First-principles data

α-cristobalite SiO2(101) with 4.9 single silanols per nm², reaction O-H* + Al(NMe2)3 → O-Al(NMe2)2* + HNMe2 (first ligand exchange), 1.63 nm² cell by HSE06-D3(BJ)//r²SCAN+rVV10 (remark: not checked against measurements) -> adsorption energy E_ads of the reactant (negative = exothermic) -1.59 eV, energy of reaction ΔEr (reactants and products both separated) -1.41 eV, ΔE_rxn (separated reactants → separated products, best site found) -2.13 eV, reaction energy ΔEr before product desorption, referenced to the separated reactants -3.19 eV, E_des of the gas-phase product 1.78 eV